Calculated properties

formula; symmetry; theory; result
tetragonal perovskite SnTiO₃; -; DFT (PBEsol); "c44 27.93 GPa; maximum zone-centre vibrational frequency of the computational cell 836.2 cm-1; ν_VRH 0.285; speed of sound (longitudinal, polycrystalline) 4.794 km s⁻¹; speed of sound (shear waves, polycrystal) 2.630 km s⁻¹; θD^el 372.0 K"
IrRuCuAl; F-43m, cubic; N12; "c44 144.8 GPa; ν_VRH 0.316; speed of sound (longitudinal, polycrystalline) 5.377 km s⁻¹; speed of sound (shear waves, polycrystal) 2.788 km s⁻¹; θD^el 395.0 K"